Computed values

When Cd2GeO4 (amorphous) is measured, the electron mass is 0.33 m_e. We ran LAK on Cd2GeO4 (cadmium orthogermanate) in I4/mmm and found that its electron effective mass is 0.20 m_e.
We ran SCAN on InAl4P4Sb in R3m and found that its electron effective mass is 0.35 m_e.
When Au1 S3 Sc1 Sn1 in Cmcm is calculated with PBEsol (remark: doubtful: the gap is so narrow that the bands may be inverted), the electron effective mass is 0.29 m_e.
When ordered Mg0.5Cd0.5S in P3m1 is calculated with r2SCAN, the electron effective mass is 0.22 m_e.